Calculated properties

Hf2TiVO8 (Pmmn) was studied in PBEsol+DMFT, where its largest persistent d-electron local moment in the paramagnet equals 0.982 μB and its largest instantaneous d-electron local moment equals 1.527 μB.
triclinic K2H4CoSe2O10 (No. 2) was studied in PBEsol+DMFT, where its largest persistent d-electron local moment in the paramagnet equals 2.852 μB and its largest instantaneous d-electron local moment equals 2.881 μB.